Simulation summary

At the r²SCAN+rVV10 level, the reaction O-H* + HfCp(NMe2)3 → O-Hf(C5H5)(NMe2)2* + HNMe2 (HfCp(NMe2)3 = (cyclopentadienyl)tris(dimethylamido)hafnium) at a full inhibitor layer of acetylacetone (enol) (bound by Hacac + OH* → C5H7O2* + H2O; 3.3 per nm²), less one molecule per cell, on amorphous HfO$_2$ with 6.7 OH/nm² (surface cell area 1.19 nm²) (remark: not checked against measurements; a surface atom is drawn up, over an unknown barrier; one patch of a glass that a learned potential made) shows a reaction energy (from the separated reactants to the adsorbed products) of 0.12 eV and a reaction energy (from the separated reactants to the separated products) of -0.24 eV. According to RPBE//rev-vdW-DF2, the reaction Hf(HN(CH3)2)N* → HfN* + HN(CH3)2* on Hf/N-terminated HfN(100) (remark: this method puts whole depositions too far uphill; the program warned about an electronic state) has a reaction energy (each species adsorbed separately) of 0.47 eV. At the optB88-vdW//r²SCAN+rVV10 level, the reaction Ru(tmm)(CO)3 → C7H5O3Ru* + H* (by C-H scission; Ru(tmm)(CO)3 = tricarbonyl(trimethylenemethane)ruthenium) at a full inhibitor layer of iodoethane (bound by EtI → C2H4* + I* + ½ H2; 2.5 per nm²) on bare Ru(0001) surface (surface cell area 1.57 nm²) (remark: not checked against measurements) shows a reaction energy (from the separated reactants to the adsorbed products) of 0.21 eV. According to rev-vdW-DF2, CH3CNC(CH2)CH2_ads → CH2C(CH2)NCCH2_ads + H_ads on aluminum-terminated theta-phase CuAl2(001) (remark: not checked against measurements; the surface itself rearranges) has a reaction energy (each species adsorbed separately) of 0.28 eV. At the optB88-vdW//r²SCAN+rVV10 level, the reaction AlMe3 → AlMe2* + Me* (AlMe3 = trimethylaluminium) on bare Co(0001) surface (surface cell area 0.84 nm²) (remark: not checked against measurements) shows a reaction energy (from the separated reactants to the adsorbed products) of -1.55 eV. According to rev-vdW-DF2, the Ti(C2H4)I3* → TiI3* + C2H4* step on the Al-terminated (110) facet of γ-TiAl (remark: this method puts whole depositions too far uphill) has a reaction energy (each species adsorbed separately) of 0.31 eV. According to RPBE//rev-vdW-DF2, the conversion of adsorbed Rh(CH$_2$CHCH$_2$)(CO)$_2$ and adsorbed oxygen into adsorbed Rh(CH$_2$CHCH)(CO)$_2$ and adsorbed OH on Rh(211) (remark: this method puts whole depositions too far uphill) has a reaction energy (each species adsorbed separately) of -0.19 eV. At the rev-vdW-DF2 level, the reaction SiN(CH3)2* + H* → HN(CH3)2* + Si* on Si-terminated MnP-type RhSi(011) (axes b < a < c) (remark: not checked against measurements) shows a reaction energy (each species adsorbed separately) of -0.29 eV. At the rev-vdW-DF2//r²SCAN+rVV10 level, the reaction Cl* + H* → HCl(g) (recombinative desorption) at neighbouring atoms of two dimers in one row (Si-Cl and Ge-H) on otherwise clean 2×1 surface of fully strained Si$_{0.5}$Ge$_{0.5}$(001) on Si, in-plane strain −2.0% (2.36 nm² supercell) (remark: not checked against measurements; one random arrangement of the alloy) shows a reaction energy (to the separated products) of 1.85 eV, a reaction energy (to the adsorbed products, before desorption) of 1.48 eV and a desorption energy of the gaseous product of 0.37 eV. At the r²SCAN+rVV10//rev-vdW-DF2 level, CH$_3$CCH* dissociation to CH$_2$CCH* + H* over the hexagonal MoSi$_2$(10$\bar{1}$1) surface with Si termination (remark: not checked against measurements) shows a reaction energy (each species adsorbed separately) of -0.04 eV. According to optB88-vdW//rev-vdW-DF2, hfac ligand loss from Ir(hfac)(CO)$_2$* to give Ir(CO)$_2$* and hfac* on Ir(111) (hfac: hexafluoroacetylacetonate) (remark: this method puts whole depositions too far uphill) has a reaction energy (each species adsorbed separately) of 0.18 eV. According to rev-vdW-DF2, the dissociation step *IrCl(CO)$_2$ → *IrCl(CO) + *CO on the (110) facet of IrAl terminated by both Al and Ir (remark: this method puts whole depositions too far uphill) has a reaction energy (each species adsorbed separately) of -0.68 eV. According to optB88-vdW//r²SCAN+rVV10, the reaction MoO2Cl2 → MoOCl2* + O* at a full inhibitor layer of 1-hexyne (bound by BuCCH → C6H9* + ½ H2; 5.9 per nm²) on bare Mo(110) surface (surface cell area 1.54 nm²) (remark: not checked against measurements; the inhibitors move aside, over an unknown barrier) has a reaction energy (from the separated reactants to the adsorbed products) of -1.19 eV. According to r²SCAN+rVV10//rev-vdW-DF2, Al(C$_2$H$_5$)$_2$(a) → Al(C$_2$H$_5$)(a) + C$_2$H$_5$(a) at the Al-terminated Al$_3$Ti(110) surface (remark: this method puts whole depositions too far uphill) has a reaction energy (each species adsorbed separately) of 0.05 eV. According to rev-vdW-DF2//r²SCAN+rVV10, the reaction HfCp(OMe)3 → Hf(C5H5)(OMe)2* + OMe* (HfCp(OMe)3 = (cyclopentadienyl)trimethoxohafnium) at a full inhibitor layer of butanethiol (bound by BuSH → C4H9* + S* + ½ H2; 2.7 per nm²) on bare W(110) surface (surface cell area 1.48 nm²) (remark: not checked against measurements; the inhibitors move aside, over an unknown barrier) has a reaction energy (from the separated reactants to the adsorbed products) of 0.50 eV. At the rev-vdW-DF2 level, CH$_3$CH$_2$CH$_3$* → CH$_3$CH$_2$CH$_2$* + H* on the Sc/Si-terminated ScSi(010) surface (lattice constants c < a < b) (remark: not checked against measurements; the program warned about an electronic state) shows a reaction energy (each species adsorbed separately) of -0.02 eV.